## the gas-phase ion-pair formation e⁻ + SeO(OH) → Se(OH)⁺ + O⁻ + e⁻
r2SCAN-D4//ωB97X-D3(BJ) results
remark: not checked against measurements
minimum energy thermochemically required for the reaction at 0 K: 11.93 eV

## the gas-phase dissociative electron attachment e⁻ + GeMe2I → GeMe2⁻ + I
ωB97M-V//ωB97X-D3(BJ) results
remark: not checked against measurements
minimum energy thermochemically required for the reaction at 0 K: 1.32 eV

## dissociative attachment of a free electron to GeCl2I (gas phase, products GeClI⁻ and Cl)
PBE0-D3(BJ)//ωB97X-D3(BJ) results
remark: not checked against measurements
minimum energy thermochemically required for the reaction at 0 K: 0.47 eV

## gas-phase dissociative electron attachment e⁻ + EtNH2 → NHEt + H⁻, parent molecule: ethylamine
PBE0-D3(BJ)//ωB97X-D3(BJ) results
remark: not checked against measurements
minimum energy thermochemically required for the reaction at 0 K: 3.46 eV

## reaction InH(NH2)(g) + e⁻ → In(NH2)⁺(g) + H⁻(g) + e⁻
ωB97M-V//ωB97X-D3(BJ) results
remark: not checked against measurements
minimum energy thermochemically required for the reaction at 0 K: 8.23 eV

## EI fragmentation C2F5COF + e⁻ → [CF3]⁺ + CF2CFO + 2e⁻ (gas phase), parent molecule: pentafluoropropionyl fluoride
B2GP-PLYP-D3(BJ)//ωB97X-D3(BJ) results
remark: this method's mean absolute error is over its lab check's limit
minimum energy thermochemically required for the reaction at 0 K: 12.58 eV

## gas-phase dissociative ionization e⁻ + SnCl4(NHMe2) → SnCl3(NHMe2)⁺ + Cl + 2 e⁻
B2GP-PLYP-D3(BJ)//ωB97X-D3(BJ) results
remark: not checked against measurements
minimum energy thermochemically required for the reaction at 0 K: 9.99 eV

## gas-phase dissociative ionization e⁻ + GaH(OtBu) → Ga(OtBu) + H⁺ + 2 e⁻
B2GP-PLYP-D3(BJ)//ωB97X-D3(BJ) results
remark: not checked against measurements
minimum energy thermochemically required for the reaction at 0 K: 14.56 eV

## the gas-phase ion-pair formation e⁻ + GeH2Et → GeHEt⁺ + H⁻ + e⁻
CCSD(T)//ωB97X-D3(BJ) results
remark: not checked against measurements
minimum energy thermochemically required for the reaction at 0 K: 9.94 eV

## the gas-phase ion-pair formation e⁻ + GeH(NH2)3 → GeH(NH2)2⁺ + NH2⁻ + e⁻
B2GP-PLYP-D3(BJ)//ωB97X-D3(BJ) results
remark: not checked against measurements
minimum energy thermochemically required for the reaction at 0 K: 9.28 eV

## dissociative attachment of a free electron to PtI2 (gas phase, products PtI⁻ and I)
B2GP-PLYP-D3(BJ)//ωB97X-D3(BJ) results
remark: not checked against measurements
minimum energy thermochemically required for the reaction at 0 K: 0.25 eV

## reaction Rh(CO)(N2)(g) + e⁻ → Rh(N2)⁺(g) + CO(g) + 2e⁻
PBE0-D3(BJ)//ωB97X-D3(BJ) results
remark: not checked against measurements
minimum energy thermochemically required for the reaction at 0 K: 9.55 eV